First-principles data

| formula | case | method | remark | result |
|---|---|---|---|---|
| bare Ru(0001) | C atom (in C2H5Zn; bonded to 2 H, C and Zn) of the adsorbed product of the step ZnEt2 → ZnEt* + Et*, coverage 0.99 per nm² | r2SCAN ΔSCF on r2SCAN+rVV10 geometries | its lab check passed, but had no case like this; the product may have lower forms; a charge-transfer final state, so the main line may lie higher | C 1s core-electron binding energy (CEBE) from EF on a scale anchored to one measured line 282.94 eV |
| amorphous SiO2 with a surface OH density of 4.1 nm⁻² | C atom (in C6H16N, which has no bond to the surface; bonded to 2 H, N and C; one of 3 alike) of reacted NEt3 (turned into C6H16N (with H from the slab, with no bond to the surface)), surface coverage 0.69 nm⁻² | HSE06 ΔSCF on r2SCAN+rVV10 geometries | its lab check passed, but had no case like this; one small patch, and a learned potential made the glass; the surface is metastable, as it has a lower form; other products may be lower | C 1s XPS peak position on a binding-energy scale zeroed at the adsorbate-free surface's vacuum level and calibrated with one measured line 291.86 eV |
| amorphous HfO2 with 6.7 OH per nm² | C atom (in C5HF6O2; bonded to O and 2 C; one of 2 alike) of reacted hexafluoroacetylacetone (enol) (split into C5HF6O2 (on Hf) and H (on O)), coverage 0.84 per nm² | HSE06 ΔSCF on r2SCAN+rVV10 geometries | its lab check passed, but had no case like this; one small patch, and a learned potential made the glass; other products may be lower; less sure, as electrons probably drifted into a level that the hole pulls down | C 1s XPS peak position on a binding-energy scale zeroed at the adsorbate-free surface's vacuum level and calibrated with one measured line 292.26 eV |
| bare (110)-oriented molybdenum surface | C atom (bonded to H and 2 C, and to Mo of the surface; C-C 1.43 to 1.46 Å, C-surface Mo 2.21 Å; one of 2 alike) of intact adsorbed benzaldehyde, surface coverage 0.89 nm⁻² | RPBE ΔSCF on r2SCAN+rVV10 geometries | its lab check passed, but had no case like this | C 1s core-electron binding energy (CEBE) from EF on a scale anchored to one measured line 284.01 eV |
| bare (111)-oriented iridium surface | C atom (bonded to H and 2 C, and to Ir of the surface; C-C 1.49 to 1.52 Å, C-surface Ir 2.19 Å) of intact adsorbed RuCp2, surface coverage 0.98 nm⁻² | r2SCAN ΔSCF on r2SCAN+rVV10 geometries | its lab check passed, but had no case like this; partly dissociated, with a bond stretched by over 18%; at best metastable, as a reacted form is lower | C 1s core-electron binding energy (CEBE) from EF on a scale anchored to one measured line 284.01 eV |
| hydroxylated monoclinic ZrO2(-111), with 4.5 bridging OH per nm² | C atom (in C4H10O3P; bonded to 3 H and C) of reacted BuPO3H2 (split into C4H10O3P (on Zr) and H (on O)), coverage 0.75 per nm² | HSE06 ΔSCF on r2SCAN+rVV10 geometries | its lab check passed, but had no case like this; other products may be lower | C 1s XPS peak position on a binding-energy scale zeroed at the adsorbate-free surface's vacuum level and calibrated with one measured line 289.72 eV |
| bare TiN(100) | C atom (bonded to 3 H and C) of intact adsorbed EtSH, coverage 0.86 per nm² | RPBE ΔSCF on r2SCAN+rVV10 geometries | its lab check passed, but had no case like this; the hole is probably overscreened in this small cell | C 1s core-electron binding energy (CEBE) from EF on a scale anchored to one measured line 286.37 eV |
| hydroxyl-covered (0001) face of alpha-Al2O3 bearing 15.3 bridged OH groups per square nanometre | C atom (bonded to 3 H and Al; one of 3 alike) of intact adsorbed AlMe3, surface coverage 0.73 nm⁻² | PBEsol ΔSCF on r2SCAN+rVV10 geometries | its lab check passed, but had no case like this | C 1s XPS peak position on a binding-energy scale zeroed at the adsorbate-free surface's vacuum level and calibrated with one measured line 287.74 eV |
| a-Si3N4 with 4.3 NH2/nm² and 4.3 NH/nm² | C atom (in C6MoO6; bonded to O and Mo, and to N of the surface) of reacted Mo(CO)6 (turned into C6H2MoNO6 (with NH2 from the slab, on Si)), surface coverage 0.86 nm⁻² | r2SCAN ΔSCF on r2SCAN+rVV10 geometries | its lab check passed, but had no case like this; one small patch, and a learned potential made the glass; the surface is metastable, as it has a lower form; other products may be lower; less sure, as electrons probably drifted into a level that the hole pulls down | C 1s XPS peak position on a binding-energy scale zeroed at the adsorbate-free surface's vacuum level and calibrated with one measured line 291.02 eV |
| bare a-InGaZnO4 surface | C atom (in C3H9Si; bonded to 3 H and Si; one of 3 alike) of reacted SiMe3Cl (split into C3H9Si (on O) and Cl (on Zn)), surface coverage 0.86 nm⁻² | PBEsol ΔSCF on r2SCAN+rVV10 geometries | its lab check passed, but had no case like this; one small patch, and a learned potential made the glass; other products may be lower | C 1s XPS peak position on a binding-energy scale zeroed at the adsorbate-free surface's vacuum level and calibrated with one measured line 290.19 eV |
| clean Si(100)-p(2×2) surface with asymmetric dimers | C atom (in C2H6N; bonded to 3 H and N; 2.1 Å above the adsorbate-free surface's top heavy atom) of reacted Sn(NMe2)4 (split into C6H18N3Sn (on Si) and C2H6N (on Si)), surface coverage 0.85 nm⁻² | r2SCAN ΔSCF on r2SCAN+rVV10 geometries | its lab check passed, but had no case like this; other products may be lower | C 1s XPS peak position on a binding-energy scale zeroed at the adsorbate-free surface's vacuum level and calibrated with one measured line 291.02 eV |